Calculated properties

gaseous SnF(hmds), name: (bis(trimethylsilyl)amido)fluorotin | binary-encounter-Bethe (BEB) theory on G0W0 levels//ωB97X-D3(BJ) (remark: not checked against measurements) | total electron impact ionisation cross-section at 10 eV 0.207 Å² | total electron impact ionisation cross-section at 12 eV 1.29 Å² | total electron impact ionisation cross-section at 15 eV 4.71 Å² | total electron impact ionisation cross-section at 20 eV 12.6 Å² | total electron impact ionisation cross-section at 30 eV 23.4 Å² | total electron impact ionisation cross-section at 50 eV 31.7 Å²
gaseous AsMe2(OSiMe3), name: dimethyl(trimethylsiloxy)arsine | binary-encounter-Bethe (BEB) theory on Hartree-Fock orbitals with an ωB97M-V threshold (remark: not checked against measurements) | total electron impact ionisation cross-section at 10 eV 0.299 Å² | total electron impact ionisation cross-section at 12 eV 0.892 Å² | total electron impact ionisation cross-section at 15 eV 2.56 Å² | total electron impact ionisation cross-section at 20 eV 7.73 Å² | total electron impact ionisation cross-section at 30 eV 15.2 Å² | total electron impact ionisation cross-section at 50 eV 21.2 Å²